reaction of Zn(CH$_3$)$_2$ with Si$_2$H$_6$ to form Zn(SiH$_3$)(CH$_3$) and SiH$_3$CH$_3$ in the gas phase by ωB97X-D3(BJ) -> length of the newly formed Zn–Si bond in the first product 2.36 angstrom, Zn–Si Mayer bond order in the first product (new bond) 0.93, Hirshfeld atomic charge of zinc in product 1 0.41 e, Si–C internuclear separation for the new bond in the second-listed product 1.87 angstrom, Mayer bond order (MBO) of the newly formed Si–C bond in the second product 1.10, Hirshfeld charge on Si in the second product 0.31 e
gaseous Zn(SiH3)⁻, singlet, anion of: (silyl)zinc by ωB97X-D3(BJ) -> Zn–Si separation 2.768 angstrom
gaseous Zn(SiMe3)2 by PBE0-D3(BJ) -> r(Zn-Si) between the central atom and the ligand 2.398 angstrom, central Zn atomic charge from intrinsic atomic orbitals 0.89 e, net Bader charge on the Zn center 0.22 e
gaseous Zn(SiCl3)Cl, name: chloro(trichlorosilyl)zinc by ωB97X-D3(BJ) -> Zn–Si separation 2.328 angstrom, distance between the central Zn atom and a coordinating Cl atom 2.101 angstrom, Cl-Zn-Si bond angle 180 degrees
the gas-phase silylation Zn(C2H5)2 + SiHCl3 → Zn(SiCl3)(C2H5) + C2H6 by ωB97X-D3(BJ) -> length of the newly formed Zn–Si bond in the first product 2.36 angstrom, Zn–Si Mayer bond order in the first product (new bond) 0.85, Hirshfeld atomic charge of zinc in product 1 0.44 e, H–C internuclear separation for the new bond in the second-listed product 1.10 angstrom, Mayer bond order (MBO) of the newly formed H–C bond in the second product 0.98
reaction of ZnCl$_2$ with SiH$_4$ to form Zn(SiH$_3$)Cl and HCl in the gas phase by ωB97X-D3(BJ) -> length of the newly formed Zn–Si bond in the first product 2.34 angstrom, Zn–Si Mayer bond order in the first product (new bond) 0.98, Hirshfeld atomic charge of zinc in product 1 0.42 e, H–Cl internuclear separation for the new bond in the second-listed product 1.28 angstrom, Mayer bond order (MBO) of the newly formed H–Cl bond in the second product 0.99